First-principles data

When an Ag dopant on a Ti site (Ag_{Ti}) in NiAs-type titanium monoselenide (on 1 of 18 sublattice sites) is calculated with LDA (remark: doubtful: it includes the strain energy of another functional's geometry), the energy of substitution is 3.2 eV.
We ran r²SCAN+SOC on the (1 1 0) facet of TaRhAl2 [P4/mmm] (4.1 Å thick) and found that its electron work function is 4.3 eV.
We ran TM on neutral interstitial H (H_{i}) in Ge5Te6 [C2/m] (in the germanium-rich limit, using a cell of 33 atoms) (remark: doubtful: it includes the strain energy of another functional's geometry) and found that its E_form is 0.3 eV.
We ran r2SCAN on InGa4AlSb6 [Cm] and found that its mean atomic volume is 30 Å³/atom.
When Zr8Zn7Cu [Cmmm] (middle pair) is calculated with HISS, the DOS near E_F (about ±0.4 eV) is 0.442 states/eV per atom.
When an Al dopant on a Pt site (Al_{Pt}) (next to 8 Ag and 4 Pt) in Pt5Ag6 [Cm] (on 1 of 15 sublattice sites) is calculated with r2SCAN, the DOS near E_F (about ±0.4 eV) is 0.460 states/eV per atom.
We ran r²SCAN-L on TaCuZn2 [P4mm] and found that its DOS near E_F (about ±0.4 eV) is 0.407 states/eV per atom.
We ran rVV10 on an Al dopant on a Sn site (Al_{Sn}) (site 1 of 4) in Sn2SSe3 [P3m1] (on 1 of 12 sublattice sites) and found that its energy of substitution is -0.6 eV.
We ran PBEsol on In3Sn3GaBi [Pmm2] and found that its DOS near E_F (about ±0.4 eV) is 0.477 states/eV per atom.
We ran HSE06 on the (110) surface of Nb2Co3Cu [Ama2] (8.5 Å film) and found that its DOS near E_F (about ±0.2 eV) is 0.429 states/eV per atom, its spin polarization near the Fermi level is -3.99 % and its maximum atom-resolved spin moment is 2.171 Bohr magnetons.
We ran HSE06 on a neutral P-site vacancy (V_{P}) in Al2PAs [P-4m2] (supercell size: 32 atoms) (remark: doubtful: a hybrid seldom loses a moment, so this one has probably kept a false state from its start) and found that its calculated largest energy gap near the Fermi level is 1.714 eV, its calculated energy of the lowest unoccupied state relative to the highest occupied state is 0.000 eV, its total magnetic moment per cell is 0.000 Bohr magnetons and its maximum atom-resolved spin moment is 0.000 Bohr magnetons.
We ran r²SCAN+rVV10 on the (110) surface of YAuAgIn [F-43m] (7.3 Å film) and found that its electron work function is 3.9 eV.